## Ge<sub>4</sub>Sn<sub>2</sub>STe<sub>5</sub> in P3m1
MACE-MPA-0 (machine-learned potential) results
remark: without LO-TO splitting
maximum zone-center phonon frequency (no LO-TO splitting): 207 1/cm

## TaW<sub>2</sub>Rh in Fm-3m
PET-OMat-S (machine-learned potential) results
remark: without LO-TO splitting
maximum zone-center phonon frequency (no LO-TO splitting): 182 1/cm

## HfVSb in I4/mmm
PET-MAD-S 1.6 (machine-learned potential) results
remark: without LO-TO splitting
maximum zone-center phonon frequency (no LO-TO splitting): 272 1/cm

## KRhGeS<sub>4</sub> in Imma
MACE-MPA-0 (machine-learned potential) results
remark: without LO-TO splitting
maximum zone-center phonon frequency (no LO-TO splitting): 358 1/cm

## Mn<sub>2</sub>Fe<sub>3</sub>Pt<sub>2</sub>Pd in Pmm2
GGA-PBEsol results
remark: not the ground state; without LO-TO splitting
maximum zone-center phonon frequency (no LO-TO splitting): 280 1/cm

## TiPdGeSi in Pmn21
MACE-MPA-0 (machine-learned potential) results
remark: doubtful: it relaxed to a cell whose proportions differ from the given one's by over 8%; without LO-TO splitting
maximum zone-center phonon frequency (no LO-TO splitting): 253 1/cm

## Mn<sub>2</sub>Rh<sub>3</sub>Sb in P-3m1
GGA-PBEsol results
remark: without LO-TO splitting
maximum zone-center phonon frequency (no LO-TO splitting): 228 1/cm

## AlGaS<sub>3</sub> in R3m
PET-OMAD-S+D3(BJ) (machine-learned potential) results
remark: without LO-TO splitting
maximum zone-center phonon frequency (no LO-TO splitting): 428 1/cm

## Ba<sub>3</sub>Ag<sub>2</sub>P<sub>4</sub> in C2/m
PET-MAD-S 1.6 (machine-learned potential) results
remark: without LO-TO splitting
maximum zone-center phonon frequency (no LO-TO splitting): 331 1/cm

## Y<sub>2</sub>Li<sub>2</sub>In in P4/mbm
PET-OMat-S (machine-learned potential) results
remark: without LO-TO splitting
maximum zone-center phonon frequency (no LO-TO splitting): 423 1/cm

## Pb<sub>2</sub>Hg<sub>2</sub>STe<sub>3</sub> in P3m1
GGA-PBEsol results
remark: without LO-TO splitting
maximum zone-center phonon frequency (no LO-TO splitting): 162 1/cm

## Rh<sub>8</sub>Ge in I4/mmm
PET-MAD-S 1.6 (machine-learned potential) results
remark: without LO-TO splitting
maximum zone-center phonon frequency (no LO-TO splitting): 221 1/cm

## Li<sub>3</sub>Nb<sub>2</sub>S<sub>11</sub> in C2/c
PET-OMAD-S (machine-learned potential) results
remark: without LO-TO splitting
maximum zone-center phonon frequency (no LO-TO splitting): 517 1/cm

## Ta<sub>3</sub>Mo<sub>4</sub> in I4/mmm
EAM (force field) results
remark: without LO-TO splitting
maximum zone-center phonon frequency (no LO-TO splitting): 225 1/cm

## Pb<sub>4</sub>ZnSeTe<sub>4</sub> in I4/mmm
GFN1-xTB (tight binding) results
remark: without LO-TO splitting
maximum zone-center phonon frequency (no LO-TO splitting): 175 1/cm

## Mn5Si2Al in I4/mmm
rVV10 results
remark: without LO-TO splitting
maximum zone-center phonon frequency (no LO-TO splitting): 379 1/cm